Simulation summary

α-cristobalite SiO2(101) with 4.9 single silanols per nm², band of the O-H stretch of hydrogen-bonded OH bonded to Si (2 modes per cell) at the reacting site before the step Hf-O-H* + GaMe3 → Hf-O-GaMe2* + CH4 (earlier: HfCl4 binds at O-H and loses Cl as HCl, then H2O replaces the grafted group's Cl with OH, releasing HCl (three times)), 1.6 nm² cell by r2SCAN+rVV10 → mean bond length ⟨r⟩ of the stretching bonds 0.983 Å, Cartesian spring constant between the bonded atoms along the internuclear axis 39.5 eV/Å², d(H···O) 1.77 Å